DFT results

Within r2SCAN+U, Ba₃Ta₂VO₉ [P-3m1] is found to have an elastic modulus c11 of 278 GPa, an elastic modulus c12 of 84.8 GPa, an elastic modulus c13 of 85.1 GPa, an elastic modulus c33 of 277 GPa, an elastic modulus c44 of 98.0 GPa and an elastic modulus c14 of -3.6 GPa.
Ca₃Ag₂Au₄ [C2/m] was studied in r²SCAN, where its elastic modulus c46 equals 1.7 GPa.
Nb3Mo7 [C2/m] was studied in r²SCAN, where its elastic modulus c11 equals 414 GPa, its elastic modulus c12 equals 152 GPa, its elastic modulus c13 equals 164 GPa, its elastic modulus c22 equals 372 GPa, its elastic modulus c23 equals 206 GPa and its elastic modulus c33 equals 361 GPa.
Ag₅InF₈ [C2/m] was studied in r²SCAN, where its elastic modulus c11 equals 50.3 GPa, its elastic modulus c12 equals 34.7 GPa, its elastic modulus c13 equals 37.0 GPa, its elastic modulus c22 equals 93.6 GPa, its elastic modulus c23 equals 54.4 GPa and its elastic modulus c33 equals 75.3 GPa.
Ti₄Si₂CN [P-3m1] was studied in r²SCAN, where its elastic modulus c11 equals 315 GPa, its elastic modulus c12 equals 94.2 GPa, its elastic modulus c13 equals 118 GPa, its elastic modulus c33 equals 366 GPa, its elastic modulus c44 equals 159 GPa and its elastic modulus c14 equals -1.1 GPa.
HfTiCuAu [P4mm] was studied in r²SCAN, where its elastic modulus c11 equals 200 GPa, its elastic modulus c12 equals 114 GPa, its elastic modulus c13 equals 120 GPa, its elastic modulus c33 equals 219 GPa, its elastic modulus c44 equals 82.4 GPa and its elastic modulus c66 equals 94.8 GPa.
Within r²SCAN, Ti3Rh2Cu [Cmmm] is found to have an elastic modulus c44 of 69.3 GPa, an elastic modulus c55 of 73.6 GPa and an elastic modulus c66 of 21.8 GPa.
Within r²SCAN, Y2O2(O2) [C2/m] is found to have an elastic modulus c46 of 12.3 GPa.
Pt₂ZrSi [Cmcm] was studied in r²SCAN, where its elastic modulus c44 equals 74.5 GPa, its elastic modulus c55 equals 97.9 GPa and its elastic modulus c66 equals 73.3 GPa.
Within r²SCAN, Zr₃Ni₄Ge₄ [Immm] is found to have an elastic modulus c44 of 93.3 GPa, an elastic modulus c55 of 89.2 GPa and an elastic modulus c66 of 115 GPa.
CsC₂N₅ [C2/c] was studied in r²SCAN, where its elastic modulus c11 equals 27.4 GPa, its elastic modulus c12 equals 9.7 GPa, its elastic modulus c13 equals 8.5 GPa, its elastic modulus c22 equals 49.3 GPa, its elastic modulus c23 equals 7.2 GPa and its elastic modulus c33 equals 18.2 GPa.
Within r²SCAN, TaW [Cmme] is found to have an elastic modulus c44 of 97.7 GPa, an elastic modulus c55 of 120 GPa and an elastic modulus c66 of 68.8 GPa.